Calculated properties

GGA-PBEsol run on ordered MgZnSn0.5Si0.5O4 [C2/m] (remark: without LO-TO splitting) finished: ω_max(Γ) = 684 1/cm